Calculated properties

Q: What does DFT (PBE) give for BaCaOSe (P4/mmm, no. 123) (remark: doubtful)?
A: The harmonic average of the effective mass of holes over crystal directions is 1.116 m₀.